{"formula": "Mg2PtAl6", "sg": "P-3m1", "xc": "DFT (r2SCAN)", "reflectance (450 nm) [%]": 67, "reflectance (550 nm) [%]": 68, "reflectance (633 nm) [%]": 69, "reflectance (650 nm) [%]": 69}
{"formula": "Rb2NbI4Br2", "sg": "C2/m", "xc": "r2SCAN+rVV10", "nearest neighbours (Nb–Br) [Å]": 2.53, "nearest neighbours (Nb–I) [Å]": 2.83, "nearest neighbours (Rb–Br) [Å]": 3.66}